DFT results

Zr4RhCu3 (R-3m) by r²SCAN -> optical dielectric constant (real part, 633 nm) -5.9, ε2 at 633 nm 14
LaBi3S6 (P21/m) by HSE06 -> calculated smallest direct gap 2.05 eV, calculated Eg^SOC 1.31 eV, calculated smallest direct gap including spin–orbit coupling (SOC) 1.47 eV